Computed values

When SnSiGe2 [P3m1] is calculated with PBE, the a-axis lattice constant is 4.178 angstrom and the c lattice constant is 20.51 angstrom.
When substitutional cadmium on the gallium site in Ga3AlSb4 [P-43m] (1 out of 12) is calculated with r2SCAN, the a-axis lattice constant is 6.167 angstrom, the ⟨d⟩ from the doped site to its 4 NNs is 2.768 angstrom and the relative change in mean atomic volume is 0.935 %.
When beta-AgLi(110) [Pm-3m] (6.7 Å thick) is calculated with r²SCAN+D3(BJ), the computed band gap is 0.00 eV.
When a neutral vacant ruthenium site in RuO2 (ruthenium dioxide) [P42/mnm] (24-atom simulation cell) is calculated with PBE, the mean density of states in a window of roughly ±0.4 eV centred on E_F is 0.532 states/eV per atom.
We ran PBEsol on substitutional arsenic on the phosphorus site in zinc-blende indium phosphide [F-43m] (1 out of 16) and found that its a-axis lattice constant is 5.891 angstrom, its ⟨d⟩ from the doped site to its 4 NNs is 2.613 angstrom and its relative change in mean atomic volume is 0.655 %.
We ran PET-OMat-S+D3(BJ) (machine-learned potential) on Cd2STe [P-4m2] and found that its volume per atom is 29.7 Å³/atom.
We ran PBEsol on Si2CSn [Cm] and found that its volume per atom is 17.6 Å³/atom.
When the (11-20) surface of WC-type TaC [P-6m2] (7.6 Å film) is calculated with r²SCAN+SOC (remark: doubtful), the mean density of states in a window of roughly ±0.2 eV centred on E_F is 0.328 states/eV per atom.